Calculated properties

DD-r2SCANH run on B6P (R-3m, #166) finished: minimum direct energy gap less the fundamental gap with the dielectric-dependent hybrid DD-r²SCANH = 0.22 eV
DD-r2SCANH with spin-orbit coupling run on hafnium tin oxide Hf2SnO6 (P4_2/mnm, #136) finished: minimum direct energy gap less the fundamental gap with the dielectric-dependent hybrid DD-r²SCANH = 0.00 eV
DD-r2SCANH with spin-orbit coupling run on Zn8TeSe2S5 (P1) finished: minimum direct energy gap less the fundamental gap with the dielectric-dependent hybrid DD-r²SCANH = 0.00 eV
DD-r2SCANH with spin-orbit coupling run on AlCdNaS4Zn (I-4, #82) finished: minimum direct energy gap less the fundamental gap with the dielectric-dependent hybrid DD-r²SCANH = 0.00 eV